We ran optB88-vdW//rev-vdW-DF2 on the loss of one H atom from adsorbed CH₃OH to the Mo(110) surface, leaving CH₃O* and H*, at a chlorine precoverage of 8.9 atoms per nm² (surface cell area 1.12 nm²) (remark: the same calculation in rev-vdW-DF2 missed its lab check on clean surfaces' barriers; the layer rearranges into a higher form than its reference, and a lower one may exist) and found that its reverse activation barrier from the separately adsorbed products is 1.51 eV.
We ran r²SCAN+rVV10//rev-vdW-DF2 on Ti(CH₃)Cl(ads) → Ti(CH₃)(ads) + Cl(ads) on Al-terminated Al₃Ti(110), Al(CH₃)-precovered at 5.7 nm⁻² (surface cell area 1.4 nm²) (remark: the same calculation in rev-vdW-DF2 missed its lab check on clean surfaces' barriers; an adsorbed state may be short-lived; the layer has a lower arrangement that the search missed; the barrier may be too high, as the path starts above the reactants' lowest state; the layer rearranges into a higher form than its reference, and a lower one may exist; the search may have missed a lower arrangement of the layer) and found that its reverse activation barrier from the separately adsorbed products is 0.62 eV.
We ran rev-vdW-DF2 on the surface reaction SiHCl₃_ad → SiHCl₂_ad + Cl_ad on Si-terminated CoSi₂(111) in the presence of 5.4 coadsorbed Co per nm² (surface cell area 1.12 nm²) (remark: this method missed its lab check on clean surfaces' barriers; the program warned about an electronic state; DFT didn't follow the whole path) and found that its reverse activation barrier from the separately adsorbed products is 1.84 eV and its energy of the transition state relative to the gas-phase reactant is -0.74 eV.
We ran RPBE//rev-vdW-DF2 on the splitting of adsorbed N₂ into 2 adsorbed nitrogen atoms on the rhodium (211) surface carrying 9.4 NH species per square nanometer (surface cell area 1.07 nm²) (remark: the layer rearranges into a higher form than its reference, and a lower one may exist; the barrier may be too high, as the path starts above the reactants' lowest state) and found that its reverse activation barrier from the separately adsorbed products is 0.73 eV.